| formula | space group | case | functional | remark | result |
|---|---|---|---|---|---|
| V2Pt3Pd | Cmmm | - | DFT-PBEsol | - | lattice parameter along the a axis 3.847 Å; lattice parameter b 11.44 Å; lattice parameter c 3.848 Å; crystal density 15.56 g/cm³; mean nearest-neighbour distance 2.658 Å; minimum distance between any two atoms 2.617 Å |
| Ti3Si | Cmcm | Ge_Si, substitution level 1/8 | DFT-r2SCAN | doubtful: the cells may differ in a second way, such as a distortion that only some of them made, so their differences needn't come from the stated change | lattice parameter along the a axis 6.040 Å; lattice parameter b 9.153 Å; lattice parameter c 4.508 Å; average distance from the impurity site to the 12 nearest atoms 2.824 Å; volume change per atom 0.817 % |